Simulation summary

With DFT-PBEsol, we obtain for HgCdSe2 (space group R3m, #160) an energy difference ΔE with respect to the P3m1 phase of -3.42 meV per atom.
With r²SCAN+rVV10, we obtain for GaInSe2 (space group I4cm, #108) (remark: doubtful: it includes the strain energy of another functional's geometry) an energy difference ΔE with respect to the P3m1 phase of 14.41 meV per atom.
Calculations on zincblende SiGe with PW91 (remark: doubtful: it includes the strain energy of another functional's geometry) yield an energy difference ΔE with respect to the P3m1 phase of 4.80 meV per atom.
Calculations on 4H-SiC (space group P63mc) with DFT-PBEsol yield an energy difference ΔE with respect to the P3m1 phase of -0.56 meV per atom.
With PET-OMat-S (machine-learned potential), we obtain for chalcopyrite SnZnAs2 an energy difference ΔE with respect to the P3m1 phase of -34.33 meV per atom.
Calculations on TlAgSe2 (space group I-42d, #122) with WC (remark: doubtful: it includes the strain energy of another functional's geometry) yield an energy difference ΔE with respect to the P3m1 phase of -44.67 meV per atom.
With DFT-PBE, we obtain for MoC (space group P63mc) (remark: doubtful: it includes the strain energy of another functional's geometry) an energy difference ΔE with respect to the P3m1 phase of -55.51 meV per atom.
With SCAN, we obtain for ZnCoO2 (space group R-3m, #166) (R-3m starting geometry) (remark: doubtful: it includes the strain energy of another functional's geometry) an energy difference ΔE with respect to the P3m1 phase of 75.78 meV per atom.
With PET-OMat-S (machine-learned potential), we obtain for B1 ZnS an energy difference ΔE with respect to the P3m1 phase of 322.2 meV per atom.
Calculations on SnSi2 (space group Fm-3m) with GFN1-xTB (tight binding) yield an energy difference ΔE with respect to the P3m1 phase of 654.6 meV per atom.
With DFT-PBE, we obtain for 2H delafossite AlCuO2 an energy difference ΔE with respect to the P3m1 phase of -443.5 meV per atom.
Calculations on In2PAs (space group P-4m2) with PBE+D3(BJ) yield an energy difference ΔE with respect to the P3m1 phase of -2.40 meV per atom.